First-principles data

At the r2SCAN+rVV10 with HSE06 band edges level, a film of Zn₂SnO₄ (011) (Imma) [spinel (111)] on K₃As (10-10) (P6₃/mmc) shows a VBO (Zn₂SnO₄ − K₃As) of -2.89 eV and a CBO (Zn₂SnO₄ − K₃As) of -0.80 eV. At the r2SCAN+rVV10 level, TaSb₂ (20-1) (C2/m) with a Ta₃S₂ (010) (Aem2) overlayer shows an interfacial work of separation of 0.37 J m-2, a shortest nearest-neighbour distance across the interface of 2.84 Å and a work function of Ta₃S₂ minus that of TaSb₂ of 0.07 eV. According to r2SCAN meta-GGA, a CoZn electrode on HfSiO₄ (remark: a learned potential made the glass) has a separated-electrode WF of 4.092 eV and an unrelaxed interfacial separation energy per unit area of 0.544 J m-2. At the r2SCAN with HSE06 band edges level, the Sr₅Si₃–SiGe (110) interface shows an n-type barrier height of 0.77 eV and a p-type barrier height of 0.26 eV. According to r2SCAN+rVV10, the W (110)–β-gallia-structured Ga₂O₃ (010) interface (remark: the interface didn't stay intact; this method failed a lab check: a work of adhesion's change between two substrates) has an interfacial work of separation of 3.02 J m-2, an adhesion energy Wad (capped at twice the metal's surface energy) of 3.02 J m-2 and a Young–Dupré contact angle of 103 °. According to dielectric-dependent PBE0, Si₀.₆P₀.₄O₂.₂ on 1L-WS₂ (remark: a learned potential made the glass; this method failed its lab check) has a calculated insulator band gap of 9.756 eV. At the r2SCAN+rVV10 level, P63/mmc Ti2GaC(0001) on P21/m Nb2Se3(10-1) shows an interfacial work of separation of 2.72 J m-2, a shortest nearest-neighbour distance across the interface of 2.43 Å and a work function of Ti₂GaC minus that of Nb₂Se₃ of -0.02 eV. According to r2SCAN meta-GGA, a crystalline Pt₃Cd electrode on HfSiO₄, with 7 O/nm² at the interface (remark: a learned potential made the glass; this method failed its lab check) has an eWF of 6.086 eV. At the r2SCAN meta-GGA level, the Ag₃In–AlGaN₂ (10-10) interface shows a specific interface energy γi of 1.59 J m-2. According to r2SCAN+rVV10, P6/mmm YSi2(10-10) on Ama2 Sr2GeSe4(010) (remark: this method failed a lab check: work of separation) has an interfacial work of separation of 0.41 J m-2. According to r2SCAN meta-GGA, CoSn2 on SiGe(110) has a specific interface energy γi of 0.80 J m-2. According to r2SCAN+rVV10, In₂Ge₂O₇ (110) (C2/m) with a TbMg (100) (Pm-3m) overlayer (remark: this method failed a lab check: work of separation) has an interfacial work of separation of 4.10 J m-2.